Calculated properties

compound & symmetry & case & method & remark & lattice thermal conductivity at 300 K (perpendicular to c) [W/(m K)] & lattice thermal conductivity at 300 K (along c) [W/(m K)] \\
\hline
4H-carborundum & No. 186 & C-site Se, 4H structure, h site of the C sublattice, 1 × 10^20 charge-neutral defects per cm³ & r2SCAN + T-matrix and Boltzmann transport & this method missed its lab check & 174 & 156 \\